Computed values

## GaCl3 adsorbed on the hydroxylated monoclinic HfO2 (-111) surface (2.3 terminal OH/nm² and 2.3 bridging OH/nm²), molecular adsorption, coverage 0.76 nm⁻²
ωB97M-V//r²SCAN+rVV10 results
remark: not checked against measurements; counts from the monomer, though the vapour can be largely dimers
adsorption energy, negative when adsorption is favourable: -2.73 eV